{"compound": "K2CuAl3Te6", "space_group": "C2/c, #15", "method": "HSE06", "calculated bandgap energy [eV]": 2.69}
{"compound": "KGaSb4", "space_group": "Pnma", "method": "r2SCAN+rVV10", "calculated bandgap energy [eV]": 0.55}
{"compound": "Cu2HgSiTe3Se", "space_group": "Cm, #8", "method": "HSE06", "calculated bandgap energy [eV]": 0.71}
{"compound": "Nd2MnN2", "space_group": "I4/mmm, #139", "method": "SCAN", "remark": "4f levels left out", "calculated bandgap energy [eV]": 0.00}
{"compound": "RbK2Bi3S6", "space_group": "P-3m1", "method": "r2SCAN+rVV10", "calculated bandgap energy [eV]": 1.76}
{"compound": "MgIn3SnP5", "space_group": "Cm, #8", "method": "HSE06", "calculated bandgap energy [eV]": 1.24}
{"compound": "ScTiBe2Ge2", "space_group": "P-3m1, #164", "method": "r2SCAN", "calculated bandgap energy [eV]": 0.00}
{"compound": "NdZr3F15", "space_group": "R3m", "method": "HSE06", "remark": "4f levels left out", "calculated bandgap energy [eV]": 8.34}
{"compound": "Ca3As2O6", "space_group": "P21/c, #14", "method": "G0W0 with spin-orbit coupling", "calculated bandgap energy [eV]": 5.66}
{"compound": "tetragonal NaBH4", "space_group": "P42/nmc, #137", "method": "HSE06", "calculated bandgap energy [eV]": 7.59}
{"compound": "YNiH3", "space_group": "Cmcm, #63", "method": "HSE06", "calculated bandgap energy [eV]": 0.00}
{"compound": "BS", "space_group": "P2/m", "method": "HSE06", "calculated bandgap energy [eV]": 2.62, "measured": "BS (rhombohedral (r-BS), R-3m): optical gap = 3.1 eV (powder, absorption onset at 400 nm, p-type, UV-vis absorption)"}
{"compound": "MgCd2Sb6", "space_group": "F222, #22", "method": "HSE06", "calculated bandgap energy [eV]": 0.58}
{"compound": "KNbMo2Si6N12", "space_group": "P63/mcm, #193", "method": "HSE06", "calculated bandgap energy [eV]": 2.32}
{"compound": "ordered Hf0.75Ti0.25O2", "space_group": "P-1, #2", "method": "r2SCAN", "calculated bandgap energy [eV]": 3.32}
{"compound": "CsAlSn4Ge", "space_group": "Fdd2, #43", "method": "HSE06", "calculated bandgap energy [eV]": 0.00}
{"compound": "CdGaAsS", "space_group": "I212121, #24", "method": "HSE06", "calculated bandgap energy [eV]": 1.47}
{"compound": "zinc-blende GeC", "space_group": "F-43m", "method": "G0W0 with spin-orbit coupling", "calculated bandgap energy [eV]": 2.56}
{"compound": "NaSn2N2", "space_group": "R-3m, #166", "method": "r2SCAN+rVV10", "calculated bandgap energy [eV]": 0.00}
{"compound": "TlYTe4", "space_group": "P4/mcc, #124", "method": "HSE06", "calculated bandgap energy [eV]": 0.39}
{"compound": "Te8S", "space_group": "C2, #5", "method": "HSE06", "calculated bandgap energy [eV]": 0.81}
{"compound": "TiSn7O16", "space_group": "Immm", "method": "HSE06", "calculated bandgap energy [eV]": 3.39}
{"compound": "Ag2CdSiTe4", "space_group": "I-42m, #121", "method": "HSE06+D3", "calculated bandgap energy [eV]": 1.24}
{"compound": "LiMo3O6", "space_group": "P6322, #182", "method": "HSE06", "calculated bandgap energy [eV]": 0.00}
{"compound": "double perovskite La2MgSnO6", "method": "HSE06", "calculated bandgap energy [eV]": 5.81}
{"compound": "NiPdP4", "space_group": "P-1, #2", "method": "r2SCAN+rVV10", "calculated bandgap energy [eV]": 0.43}
{"compound": "Lu2O2(O2)", "space_group": "C2/m", "method": "HSE06", "calculated bandgap energy [eV]": 5.93}
{"compound": "Ba2SrAg3Cu3Si3Te12", "space_group": "P1, #1", "method": "HSE06", "calculated bandgap energy [eV]": 1.71}
{"compound": "Cs3TaTe4", "space_group": "Pnma, #62", "method": "HSE06", "calculated bandgap energy [eV]": 2.38}
{"compound": "SiO2", "space_group": "Ibam, #72", "method": "HSE06", "calculated bandgap energy [eV]": 7.70, "measured": "SiO2 (amorphous, fused silica): band gap = 9.0 eV (298 K)"}
{"compound": "Sb2S5", "space_group": "P21212, #18", "method": "HSE06", "calculated bandgap energy [eV]": 2.31}
{"compound": "Lu5Ir3", "space_group": "P63/mcm, #193", "method": "r2SCAN", "calculated bandgap energy [eV]": 0.00}